First-principles data

compound  space group  system  method  remark  result  expt.
MoN  P6_3/mmc  (11-20) surface, 4.3 Å thin film  vdW-DF-cx  -  DOS within ~0.2 eV of EF 0.457 states/eV per atom  -
ScTaFeCo  P4mm  (110) surface, 4.3 Å film  r2SCAN meta-GGA  -  DOS within ~0.2 eV of EF 0.797 states/eV per atom; max. atomic spin moment ms 2.227 Bohr magnetons  -
Co  -  (0001) surface slab, t ≈ 10 Å, outermost Co atoms replaced with Ni  DFT (PBEsol)  -  DOS within ~0.2 eV of EF 1.190 states/eV per atom; DOS spin polarization near EF -73.07 %; max. atomic spin moment ms 1.708 Bohr magnetons  -
AuGa  -  (001) surface slab, t ≈ 13 Å, outermost Ga atoms replaced with Zn  DFT-LDA  -  DOS within ~0.2 eV of EF 0.278 states/eV per atom  -
Nb3Au2  -  (001) surface slab, t ≈ 8 Å, outermost Au atoms replaced with Hg  DFT (PBEsol)  doubtful  DOS within ~0.2 eV of EF 1.011 states/eV per atom  -
TaWSi4  C2/m  (100) surface, 4.0 Å film  DFT (PBE)  -  DOS within ~0.2 eV of EF 0.837 states/eV per atom  -
PtAu  P4/mmm  (110) surface, 6.0 Å thin film  DFT (PBEsol)  doubtful: the k-mesh, or the interpolation on it, may be too coarse  DOS within ~0.2 eV of EF 0.955 states/eV per atom  -
Co2B  -  (101) surface slab, slab thickness of about 8 Å  optB88-vdW  -  DOS within ~0.2 eV of EF 1.221 states/eV per atom; DOS spin polarization near EF -57.11 %; max. atomic spin moment ms 1.167 Bohr magnetons  -
CsFe2SiAs  I4mm  (100) surface, 3.7 Å thin film  DFT (PBEsol)  -  DOS within ~0.2 eV of EF 1.052 states/eV per atom; DOS spin polarization near EF -19.98 %; max. atomic spin moment ms 2.200 Bohr magnetons  -
HfSnSe4  C2/m  2D sheet, 2 monolayers  DFT (PBE)  -  DOS within ~0.2 eV of EF 0.214 states/eV per atom  -
LiAg2Cd  Fm-3m  (110) surface, 9.4 Å thin film  DFT (PBE)  doubtful  DOS within ~0.2 eV of EF 0.410 states/eV per atom  -
WMo3N2  Imm2  -  DFT (PBEsol)  -  DOS within ~0.2 eV of EF 0.542 states/eV per atom  -
Ta4NbC5  C2/m  (100) surface, 4.6 Å thin film  r2SCAN meta-GGA  -  DOS within ~0.2 eV of EF 0.371 states/eV per atom  -
B2 NiAl  Pm-3m  (110) surface, 10.2 Å film  DFT (PBEsol)  -  DOS within ~0.2 eV of EF 0.507 states/eV per atom  -
NbW3S4Se4  Cm  sheet, 2 layers  r2SCAN+D3(BJ)  -  DOS within ~0.2 eV of EF 0.333 states/eV per atom  -
Mo2Re  Fmmm  (100) surface, 7.8 Å thin film  DFT (PBEsol)  -  DOS within ~0.2 eV of EF 1.151 states/eV per atom  -
Ta3Ge2Si4  -  (001) surface slab, ~13 Å thick ({0001} of the parent hexagonal lattice)  DFT (PBEsol)  -  DOS within ~0.2 eV of EF 0.610 states/eV per atom  -
PdTiMoS6  Cm  -  PBE+D3(BJ)  -  DOS within ~0.2 eV of EF 0.207 states/eV per atom  -
CrSi2-type TaGe2  -  (0001) surface, 4.5 Å thin film  DFT (PBE)  -  DOS within ~0.2 eV of EF 0.568 states/eV per atom  -
L12 Pt3Mn  -  -  DFT-LDA  -  DOS within ~0.2 eV of EF 0.874 states/eV per atom; DOS spin polarization near EF 25.52 %; max. atomic spin moment ms 3.821 Bohr magnetons  ordered moment = 3.64 μB (Cu3Au type, for Mn)
ZnGeSb2  P-4m2  -  vdW-DF-cx  -  DOS within ~0.2 eV of EF 0.416 states/eV per atom  -
HfTiN2  Pmmn  (010) surface, 8.8 Å thin film  DFT (PBEsol)  -  DOS within ~0.2 eV of EF 0.438 states/eV per atom  -
VSnS3Se  P2_1/m  2D sheet, 2 monolayers  PBE+D3(BJ)  -  DOS within ~0.2 eV of EF 0.483 states/eV per atom; DOS spin polarization near EF 53.83 %; max. atomic spin moment ms 0.797 Bohr magnetons  -
CaLaCd2  -  (110) surface slab, t ≈ 11 Å, outermost Ca atoms replaced with Sc  DFT (PBE)  -  DOS within ~0.2 eV of EF 1.055 states/eV per atom  -
InBi  P63/mmc  (10-10) surface, 14.4 Å film  DFT-LDA  -  DOS within ~0.2 eV of EF 0.568 states/eV per atom  -
CoAg  R-3m  -  WC  -  DOS within ~0.2 eV of EF 1.084 states/eV per atom; ⟨vF⟩ 3.275 10⁵ m/s; DOS spin polarization near EF -74.02 %; max. atomic spin moment ms 1.811 Bohr magnetons  -
delafossite PtCoO2  -  (11-20) surface, 8.4 Å thin film  r2SCAN meta-GGA  -  DOS within ~0.2 eV of EF 0.385 states/eV per atom  -
RuCuAl4  R-3m  (11-20) surface, 4.1 Å film  DFT (PBE)  -  DOS within ~0.2 eV of EF 0.754 states/eV per atom  -
Fe3Pt  -  (111) surface slab, slab thickness of about 9 Å  r2SCAN meta-GGA  -  DOS within ~0.2 eV of EF 1.164 states/eV per atom; DOS spin polarization near EF -64.27 %; max. atomic spin moment ms 3.170 Bohr magnetons  -
MnFe3  P-6m2  (11-20) surface, 7.3 Å film  DFT (PBEsol)  doubtful  DOS within ~0.2 eV of EF 1.964 states/eV per atom  -
InTe-II  -  (110) surface, 6.7 Å thin film  DFT (PBE)  -  DOS within ~0.2 eV of EF 0.525 states/eV per atom  -
ZrCuSiAs  P4/nmm  (100) surface, 9.1 Å thin film  DFT (PBEsol)  -  DOS within ~0.2 eV of EF 0.403 states/eV per atom  -